First-principles data

gas-phase dissociative ionization e⁻ + Sn(NMe2)3 → Sn(NMe2)2 + NMe2⁺ + 2 e⁻; B2GP-PLYP-D3(BJ)//ωB97X-D3(BJ) (remark: not checked against measurements; a ground state's spin is unsure; the ion is taken intact, though it has a lower isomer); minimum energy thermochemically required for the reaction at 0 K: 9.59 eV
gas-phase dissociative ionization e⁻ + SiMe3(OAc) → SiMe2(OAc) + CH3⁺ + 2 e⁻; B2GP-PLYP-D3(BJ)//ωB97X-D3(BJ) (remark: not checked against measurements); minimum energy thermochemically required for the reaction at 0 K: 13.67 eV
gas-phase dissociative ionization e⁻ + IrCp(CO)(NH3) → IrCp(NH3)⁺ + CO + 2 e⁻; ωB97M-V//ωB97X-D3(BJ) (remark: not checked against measurements; far from the other functionals); minimum energy thermochemically required for the reaction at 0 K: 8.32 eV
e + HfHCl2 → Cl + HfHCl+ + 2e (dissociative ionization, gas phase); B2GP-PLYP-D3(BJ)//ωB97X-D3(BJ) (remark: not checked against measurements); minimum energy thermochemically required for the reaction at 0 K: 12.57 eV
e + HfFCl3 → F + HfCl3+ + 2e (dissociative ionization, gas phase); r2SCAN-D4//ωB97X-D3(BJ) (remark: not checked against measurements); minimum energy thermochemically required for the reaction at 0 K: 14.64 eV
gas-phase dissociative ionization e⁻ + HiPr-fmd → CH3CHNHCHNCH(CH3)2 + CH3⁺ + 2 e⁻, parent molecule: N,N'-diisopropylformamidine; r2SCAN-D4//ωB97X-D3(BJ); minimum energy thermochemically required for the reaction at 0 K: 13.21 eV
gas-phase electron-impact dissociative ionization GaCl2(OH) + e⁻ → Cl⁺ + GaCl(OH) + 2e⁻; r2SCAN-D4//ωB97X-D3(BJ) (remark: not checked against measurements); minimum energy thermochemically required for the reaction at 0 K: 17.16 eV
gas-phase ion-pair formation e⁻ + Co(EtCp)H → Co(EtCp)⁺ + H⁻ + e⁻; r2SCAN-D4//ωB97X-D3(BJ) (remark: not checked against measurements); minimum energy thermochemically required for the reaction at 0 K: 8.83 eV
gas-phase dissociative electron attachment e⁻ + MoCp2 → MoCp + Cp⁻; B2GP-PLYP-D3(BJ)//ωB97X-D3(BJ) (remark: not checked against measurements); minimum energy thermochemically required for the reaction at 0 K: 3.86 eV
the gas-phase dissociative ionization e⁻ + RuO2I → RuO2⁺ + I + 2 e⁻; CCSD(T)//ωB97X-D3(BJ) (remark: not checked against measurements; some of this molecule's thresholds have a large triples correction; includes a large, rough spin-orbit shift); minimum energy thermochemically required for the reaction at 0 K: 12.12 eV
gas-phase electron-impact dissociative ionization InFBr + e⁻ → Br⁺ + InF + 2e⁻; CCSD(T)//ωB97X-D3(BJ) (remark: not checked against measurements); minimum energy thermochemically required for the reaction at 0 K: 12.84 eV
gas-phase ion-pair formation e⁻ + ZnPh2 → ZnPh⁺ + Ph⁻ + e⁻; B2GP-PLYP-D3(BJ)//ωB97X-D3(BJ) (remark: not checked against measurements); minimum energy thermochemically required for the reaction at 0 K: 9.60 eV
gas-phase dissociative ionization e⁻ + AlMe(O2CH) → Al(O2CH)⁺ + CH3 + 2 e⁻; ωB97M-V//ωB97X-D3(BJ) (remark: not checked against measurements); minimum energy thermochemically required for the reaction at 0 K: 10.05 eV
the gas-phase dissociative ionization e⁻ + 1-C4F8 → CF2CFCF2⁺ + CF3 + 2 e⁻, parent molecule: octafluoro-1-butene; r2SCAN-D4//ωB97X-D3(BJ); minimum energy thermochemically required for the reaction at 0 K: 11.04 eV
the gas-phase dissociative electron attachment e⁻ + Ga(CH2tBu)Cl2 → Ga(CH2tBu)Cl + Cl⁻; B2GP-PLYP-D3(BJ)//ωB97X-D3(BJ) (remark: not checked against measurements); minimum energy thermochemically required for the reaction at 0 K: 0.83 eV
gas-phase electron-impact dissociative ionization e + SnH3(OH) → SnH3⁺ + OH + 2e; ωB97M-V//ωB97X-D3(BJ) (remark: not checked against measurements); minimum energy thermochemically required for the reaction at 0 K: 11.38 eV
the gas-phase dissociative electron attachment e⁻ + GeFI2 → GeFI + I⁻; PBE0-D3(BJ)//ωB97X-D3(BJ) (remark: not checked against measurements); minimum energy thermochemically required for the reaction at 0 K: -1.96 eV
gas-phase dissociative ionization e⁻ + AgCl(PMe3) → AgCl + PMe3⁺ + 2 e⁻; ωB97M-V//ωB97X-D3(BJ) (remark: not checked against measurements); minimum energy thermochemically required for the reaction at 0 K: 9.55 eV
gas-phase dissociative electron attachment e⁻ + Ta(tBu)Cl4 → Ta(tBu)Cl3⁻ (rearranged) + Cl; PBE0-D3(BJ)//ωB97X-D3(BJ) (remark: not checked against measurements); minimum energy thermochemically required for the reaction at 0 K: 2.31 eV
gas-phase electron-impact dissociative ionization AlF(NH2)2 + e⁻ → F⁺ + Al(NH2)2 + 2e⁻; r2SCAN-D4//ωB97X-D3(BJ) (remark: not checked against measurements); minimum energy thermochemically required for the reaction at 0 K: 24.26 eV
gas-phase electron-impact dissociative ionization AuCl(PF3) + e⁻ → Cl⁺ + Au(PF3) + 2e⁻; r2SCAN-D4//ωB97X-D3(BJ) (remark: not checked against measurements); minimum energy thermochemically required for the reaction at 0 K: 17.57 eV
the gas-phase ion-pair formation e⁻ + Fe(CO)3(NMe3) → Fe(CO)3⁻ + NMe3⁺ + e⁻; B2GP-PLYP-D3(BJ)//ωB97X-D3(BJ) (remark: not checked against measurements; spin-contaminated; a ground state's spin is unsure); minimum energy thermochemically required for the reaction at 0 K: 7.26 eV
gas-phase electron-impact dissociative ionization GeFCl + e⁻ → F⁺ + GeCl + 2e⁻; B2GP-PLYP-D3(BJ)//ωB97X-D3(BJ) (remark: not checked against measurements); minimum energy thermochemically required for the reaction at 0 K: 22.79 eV
the gas-phase dissociative ionization e⁻ + GaMe(tBu) → GaMe⁺ + tBu + 2 e⁻; CCSD(T)//ωB97X-D3(BJ) (remark: not checked against measurements); minimum energy thermochemically required for the reaction at 0 K: 8.88 eV
PtCl(g) + e⁻ → Pt(g) + Cl⁻(g); ωB97M-V//ωB97X-D3(BJ) (remark: not checked against measurements; a ground state's spin is unsure); minimum energy thermochemically required for the reaction at 0 K: -0.18 eV
the gas-phase dissociative ionization e⁻ + GeMe → Ge⁺ + CH3 + 2 e⁻; B2GP-PLYP-D3(BJ)//ωB97X-D3(BJ) (remark: not checked against measurements); minimum energy thermochemically required for the reaction at 0 K: 10.28 eV
the gas-phase dissociative ionization e⁻ + PMe2(SMe) → PMe(SMe)⁺ + CH3 + 2 e⁻; CCSD(T)//ωB97X-D3(BJ) (remark: not checked against measurements); minimum energy thermochemically required for the reaction at 0 K: 9.99 eV
the gas-phase dissociative electron attachment e⁻ + butyrolactone → C4H5O2⁻ (SMILES O=C1[CH]CCO1) + H, parent molecule: γ-butyrolactone; r2SCAN-D4//ωB97X-D3(BJ) (remark: not checked against measurements); minimum energy thermochemically required for the reaction at 0 K: 2.29 eV
the gas-phase ion-pair formation e⁻ + LaCl2 → LaCl⁺ + Cl⁻ + e⁻; r2SCAN-D4//ωB97X-D3(BJ) (remark: not checked against measurements); minimum energy thermochemically required for the reaction at 0 K: 7.36 eV
process e⁻ + TaCl3(NH2) → TaCl3 + NH2⁻ (dissociative attachment, gas phase); CCSD(T)//ωB97X-D3(BJ) (remark: not checked against measurements; a ground state's spin is unsure); minimum energy thermochemically required for the reaction at 0 K: 3.28 eV
gas-phase dissociative ionization e⁻ + Ge(vinyl)3 → Ge(vinyl)2 + C2H3⁺ + 2 e⁻; r2SCAN-D4//ωB97X-D3(BJ) (remark: not checked against measurements); minimum energy thermochemically required for the reaction at 0 K: 11.09 eV
gas-phase dissociative electron attachment e⁻ + LaCl2(OiPr) → LaCl2⁻ + OiPr; B2GP-PLYP-D3(BJ)//ωB97X-D3(BJ) (remark: not checked against measurements); minimum energy thermochemically required for the reaction at 0 K: 3.79 eV